First-principles data

crystal; symmetry; method; incompressibility [GPa]
ScInSi₂O₇; C2; GGA-PBE; 153